Simulation summary

| compound | system | functional | remark | solute binding energy at the most stable site relative to an interstitial site in bulk Ru, negative if bound [eV] |
|---|---|---|---|---|
| (21-31) twin in hcp Ru doped with C at the boundary | one solute atom per 0.93 nm² | GGA-PBEsol | the same calculation in r2SCAN missed its lab check | -1.55 |
| C at the coincidence interface of Ru(0001) with two sheets of graphene | one solute atom per 0.82 nm², matched at 13:16 surface cells, rotated by 13.9°, graphene strained by -1% and -1% | rev-vdW-DF2 | not checked against measurements; an idealized interface, with no sites tried inside the graphene | -0.24 |